PBEsol on r2SCAN+rVV10 geometries gives Si(Hf) substitutional point defect at the 180° domain wall with (010) wall plane in FE orthorhombic Pca2_1 HfO₂ (with the tetragonal pattern reversed and the polar layers in register, which is locally Pbca, charge 0, defect at (0, 0, 0) of the non-polar parent's cell, one defect per 106 Å² of wall, wall moving with oxygen crossing the cation plane) (remark: not checked against measurements) a barrier for the wall to step through the defect (easier direction) of 0.947 eV, a barrier for the wall to step through the defect (harder direction) of 1.316 eV, a highest overall climb for the wall to pass the defect (easier direction) of 1.731 eV, a highest overall climb for the wall to pass the defect (harder direction) of 1.739 eV and a barrier for the same area of wall without the defect of 1.488 eV. transition-state theory on HSE06-D3(BJ)//r2SCAN+rVV10 predicts that the reaction OH* + aniline → NHPh* + H2O on amorphous WO₃ with 4.1 OH/nm² (model of the native oxide on W) (1.46 nm² cell, gas at 10 Pa) (remark: r2SCAN+rVV10 missed its lab check on sticking probabilities; an upper limit; from a constrained structure, not a true saddle; one patch of a glass that a learned potential made; with estimated vibrations) has a log10 of the rate constant of the reaction from the adsorbed state in s⁻¹ (250 °C) of -3.7. PBE0-D3(BJ)//ωB97X-D3(BJ) gives gaseous SnMe3F (name: fluorotrimethyltin) (remark: not checked against measurements; the ion is at best metastable) an anion vertical detachment energy of 1.50 eV. HSE gives the As-for-Si substitution at an undercoordinated Si site (three Si–N back bonds, one dangling bond) near the interface in SiO₂-capped Si₃N₄ (2.0 Å into the amorphous Si3N4 from interface 1) (remark: one site in one model; not checked against measurements) a passivation reaction energy (negative if exothermic) exchanging atoms with grey As and Si (Fermi level at mid-gap of amorphous Si3N4) of 0.76 eV. ωB97X-D3(BJ) predicts that gaseous CNMe (name: methyl isocyanide) has a zero-point energy of 1.241 eV, a lowest harmonic wavenumber of 278 cm-1 and a highest harmonic wavenumber of 3169 cm-1. ωB97M-V//ωB97X-D3(BJ) predicts that bond cleavage in isolated SiF₃(OCH₂CF₃)⁻ giving SiF₃ + OCH₂CF₃⁻ (remark: not checked against measurements; the ion is at best metastable) has a dissociation energy at 0 K of 2.70 eV. CCSD(T)//PBE0-D3(BJ) predicts that the gas-phase reaction Si(iPr)(OMe)3 → Si(OMe)3 + iPr has a bond dissociation enthalpy at 298 K of 377.2 kJ/mol. DD-PBE0 gives amorphous indium gallium oxide (1:1 In:Ga) with one O replaced by N (at an O site originally bonded to In at 2.05 Å, In at 2.06 Å, In at 2.09 Å) (remark: a learned potential made the glass; not checked against measurements, and a related check on crystals missed; a single hole may be bound too weakly; one site in one model) an effective correlation energy U of -0.03 eV. optB88-vdW//rev-vdW-DF2 gives H atom transfer from adsorbed CH₃C(CH₃)NH to the Si-terminated Mo₃Si(110) surface, leaving CH₃C(CH₃)N* (remark: not checked against measurements) a reaction energy (each species adsorbed separately) of 0.03 eV. LAK on r2SCAN geometries gives a Zn atom (bonded to 3 O; to 4 O without the defect; 2.66 Å from the defect) at an O vacancy (charge +2; the missing O was bonded to 1 In and 3 Zn; nearest metals Zn at 1.8 Å, Zn at 2.7 Å, In at 3.1 Å, Zn at 3.5 Å and Ga at 3.6 Å) in amorphous In-Ga-Zn-O (In:Ga:Zn = 2:1:2) (remark: such values missed their lab check; a learned potential made the glass; includes a lasting rearrangement of the glass) a quadrupole coupling C_Q of ⁶⁷Zn of 48.0 MHz. ωB97M-V//r2SCAN+rVV10 predicts that the reaction Mg(NH2)* + Cl* → Mg vacancy + MgCl(NH2)(g) at a top Mg atom (originally bonded to 5 Cl) on MgCl2(10-14) (1.56 nm² cell) (remark: not checked against measurements) has a desorption energy of the etch product of 3.89 eV. r2SCAN+rVV10 predicts that the reaction Ru(chd)(CO)3 → Ru(chd)(CO)2* + CO* (Ru(chd)(CO)3 = tricarbonyl(1,3-cyclohexadiene)ruthenium) at a full inhibitor layer of aniline (bound by aniline → C6H6N* + ½ H2; 1.9 per nm²), less one molecule per cell, on clean Ru(0001) (1.57 nm² cell) has a Bader charge of the reacting C atom at the transition state of 0.54 e. r2SCAN+rVV10 predicts that a (001)-oriented SrRuO₃/P4mm-PbTiO₃/SrRuO₃ heterostructure with RuO₂-terminated electrodes under short-circuit boundary conditions (17 cation planes thick, ending in PbO, cubic perovskite SrRuO3 strained to fit the film, abrupt single-domain model, with Sr in place of all the outermost cations at its top interface) (remark: not checked against measurements; carriers spilled into the film in r2SCAN+rVV10, so barriers and fields reflect a pinned band edge, not the interface; sensitive to spin; a band edge is near the Fermi level in r2SCAN+rVV10, so carriers may spill into the film) has a difference between the polarities in the two interfaces' mean electron barrier (polarized up minus down) of -0.49 eV. PBE0-D3(BJ) gives the gas-phase reaction SiEt2 → SiEt + Et a Si-C distance to the leaving ligand in the reactant of 1.899 Å, a total Wiberg-Mayer bond order to the leaving ligand of 0.96, a relaxed force constant of the bond that breaks of 236 N/m, a Bader charge on the leaving ligand in the reactant of -0.71 e and an electronic dissociation energy to unrelaxed fragments of 331 kJ/mol. r²SCAN predicts that an O atom (bonded to 3 In and 1 Ga at 1.87 to 2.53 Å) in amorphous InGaZnO4 (cooled at 270 K/ps) (defect-free, quenched sample 2) (remark: such values missed their lab check; a learned potential made the glass) has a quadrupole coupling C_Q of ¹⁷O of 3.08 MHz and a field-gradient asymmetry η of 0.39. PBE0-D3(BJ)//ωB97X-D3(BJ) gives gaseous Mg(thd)⁻ (singlet, anion of: (2,2,6,6-tetramethyl-3,5-heptanedionato)magnesium) an electronic energy of the triplet relative to the singlet of 0.26 eV. B3LYP-D4/C-PCM predicts that the intermediate in the aqueous oxidation of the Si-Ge bond of SiH2(OH)-GeH3 (a cluster model of SiGe) by HO2⁻ (3 further explicit waters, etchant at 1 mol/L, multistep oxidation; at this point: adduct) has a Si-Ge distance (bond to the leaving group) of 2.417 Å. r2SCAN+rVV10 predicts that MoO2Cl2 adsorbed on a full inhibitor layer of trimethoxy(propyl)silane (bound by Si(nPr)(OMe)3 + H* → SiC5H13O2* + CH4O; 2.8 per nm²), less one molecule per cell, on a-SiO₂ with a surface OH coverage of 4.1 per nm² (1.45 nm² cell) (remark: not checked against measurements; one patch of a glass that a learned potential made; the slab has a lower form) has a molecular adsorption energy (negative if bound) of -0.84 eV. rev-vdW-DF2 predicts that copper substituting for a single nickel atom 0.7 Å beneath the nickel-terminated (100) surface of delta-Ni₂Si (axes b < a < c) (remark: this method missed its lab check on pure metals; the clean slab may be magnetic) has a substitution energy (Cu taken from solid Cu, Ni returned to ferromagnetic solid Ni) of 0.42 eV. TASK predicts that a near-interface dangling-bond defect on a C atom bonded to three Si atoms, in SiO₂ on the polar (0001)/(000-1) surfaces of 4H-SiC (0.9 Å into the 4H-SiC from interface 2, the C face, (000-1), of 4H-SiC against SiO2) (remark: one site in one model; the same calculation in HSE06 failed its lab check) has an effective correlation energy U (charge 0) of 1.78 eV. non-spin-polarized r2SCAN+rVV10//rev-vdW-DF2 in VASP predicts that the reaction CHNH* → CH* + NH* on NiAl(110) (remark: the same calculation in rev-vdW-DF2 missed its lab check; these minima needn't be the lowest) has a forward barrier from the local minimum just before the transition state of 0.911 eV and a reverse barrier from the local minimum just after the transition state of 0.779 eV. r2SCAN+rVV10 predicts that an O atom (bonded to C and Ni; one of 4 alike) of gaseous bis(acetylacetonato)nickel (Ni(acac)2) (isolated molecule) has a bond length O-C of 1.27 Å and a bond length O-Ni of 1.83 Å. r²SCAN predicts that Sc-substituted polar orthorhombic Hf₀.₅Zr₀.₅O₂ with Sc on 6.25% of cation sites and 1.56% of the O sites vacant to compensate it (stress-free, one quasi-random Hf15Zr15Sc2O63 cell, single domain, axis 1 the long one and 3 along the polarization as counted from fluorite) (remark: not checked against measurements) has an elastic constant C11 of 360 GPa, an elastic constant C22 of 392 GPa, an elastic constant C33 of 393 GPa, an elastic constant C23 of 129 GPa, an elastic constant C13 of 108 GPa and an elastic constant C12 of 140 GPa. r2SCAN ΔSCF on r2SCAN+rVV10 geometries predicts that an F atom (bonded to Hf; accepting an H bond from O; one of 3 alike) of intact adsorbed HfF4 on hydroxylated (0001) surface of α-Al₂O₃ with a bridging OH density of 15.3 nm⁻² (coverage 0.73 per nm²) (remark: its lab check passed, but had no case like this) has a core-level F 1s binding energy (from the vacuum level of the adsorbate-free surface, calibrated to one measured line) of 688.23 eV. RPBE//rev-vdW-DF2 gives the reaction RuCp2* → Ru(cyclo[CCHCHCHCH])(Cp)* + H* on Al-terminated RuAl(100) precovered with 22.3 Ru per nm² (1.61 nm² cell) (remark: it may split as it lands; the barrier may be far too high, as the path may not begin at the reactant's lowest pose; the program warned about an electronic state; the search may have missed a lower arrangement of the layer) an activation barrier from the adsorbed reactant of 1.36 eV. HSE06 ΔSCF on r2SCAN+rVV10 geometries gives a surface Si atom (bonded to H and 2 Si, and to C of the adsorbate; 1.4 Å below the adsorbate-free surface's top heavy atom) beside reacted CF3COOH (inserted into a surface Si-Si bond) on Si(100)-(2×1), with one OH and one H on each dimer, and every OH on the same side of the row (coverage 0.85 per nm²) (remark: other products may be lower) a core-level Si 2p3/2 binding energy (from the vacuum level of the adsorbate-free surface, calibrated to one measured line) of 104.32 eV and a core-level Si 2p3/2 binding-energy shift (relative to the substrate's own line) of 0.64 eV. r2SCAN-D4//PBE0-D3(BJ) predicts that the gas-phase reaction SeF2 → SeF + F has a bond dissociation enthalpy at 298 K of 350.3 kJ/mol. PBE0-D3(BJ)//ωB97X-D3(BJ) gives the gas-phase dissociative electron attachment e⁻ + Hf(CH2Ph)Cl3 → HfCl3 + CH2Ph⁻ (remark: not checked against measurements) a thermochemical threshold energy at 0 K of 2.11 eV. LAK on r2SCAN geometries gives Zr-doped InGaZnO₄ (R3m, 25% of In sites substituted, 3.1×10²¹ cm⁻³) (crystal with Ga and Zn in separate layers, periodic array of neutral dopants, at the undoped r2SCAN lattice, no spin-orbit coupling) (remark: the same calculation in HSE06 missed its lab check) a rise of the absorption edge (undoped host with as many electrons in rigid bands) of 1.960 eV, an optical effective mass (undoped host with as many electrons in rigid bands) of 0.646 m_e and a unscreened plasma energy (undoped host with as many electrons in rigid bands) of 2.56 eV. r2SCAN+rVV10 predicts that single Cr atom on freestanding 1H-MoSe₂ monolayer with one Se vacancy in the top Se layer (remark: not checked against measurements; assumes that the spin changes freely) has a barrier to pass through the sheet from where it lands (from above) of 3.06 eV and a barrier to pass through the sheet from where it lands (from below) of 1.67 eV. rev-vdW-DF2//r2SCAN+rVV10 predicts that tricarbonyl(2,3-dimethylbutadiene)ruthenium adsorbed on a full inhibitor layer of butylphosphonic acid (bound by BuPO3H2 → PC4H10O3* + ½ H2; 5.4 per nm²), less one molecule per cell, on clean Cu(111) (1.48 nm² cell) (remark: not checked against measurements; the reference layer relaxed to a lower form) has a molecular adsorption energy (negative if bound) of -0.37 eV. GGA-PBEsol predicts that Ni₁₂Ca₂As₇ (P-6, #174) (r2SCAN structure) has a product ρλ of resistivity and mean free path (constant mean free path, along a) of 28.2 ×10⁻¹⁶ Ω m², a product ρλ of resistivity and mean free path (constant mean free path, along c) of 10.1 ×10⁻¹⁶ Ω m² and a product ρλ of resistivity and mean free path (constant mean free path, from the conductivity's mean over directions) of 17.6 ×10⁻¹⁶ Ω m².